Calculated properties

1. amorphous TiO2, Ni on Ti's site: HSE06 (remark: this method failed its lab check; a learned potential made the glass) standard deviation over sites of the transition level above valence band (-1/-2) 0.26 eV